formula  case  method  remark  square of the thickness-mode electromechanical coupling factor kt [%]
wurtzite ZnO co-doped with Na (16.7% of cation sites) and B (16.7% of cation sites)  0 GPa, Zn32Na8B8O48 quasirandom supercell, single configuration  r2SCAN meta-GGA  not checked against measurements  10.2
wurtzite AlN co-doped with Sr (25% of cation sites) and Sn (25% of cation sites)  0 GPa, Al24Sr12Sn12N48 quasirandom supercell, single configuration  HSE06 hybrid DFT  the same calculation in r2SCAN+rVV10 missed its lab check  7.9
wurtzite-type ZnS with cadmium substituted on 50% of the cation sites  0 GPa, Zn24Cd24S48 quasirandom supercell, single configuration  HSE06 hybrid DFT  not checked against measurements  0.9
wurtzite ZnO co-doped with Na (25% of cation sites) and Al (25% of cation sites)  0 GPa, Zn24Na12Al12O48 quasirandom supercell, single configuration  r2SCAN meta-GGA  not checked against measurements  11.7
wurtzite ZnO with Na on 16.7% of the cation sites and Y on 16.7% of the cation sites  stress-free, one quasi-random Zn32Na8Y8O48 cell  DFT (PBEsol)  not checked against measurements; functionals disagree widely  21.8